Computed values

## kappa-phase Hf9Re4Co
r²SCAN results
density: 15.01 g/cm³
energy above competing phases: -54 meV/atom
cohesive energy: 6.93 eV/atom
states at Fermi level: 0.64 per eV per atom

## Cu28Zn12Ga11 (R3m)
r²SCAN results
density: 8.42 g/cm³
energy above competing phases: 37 meV/atom
cohesive energy: 3.18 eV/atom
states at Fermi level: 0.16 per eV per atom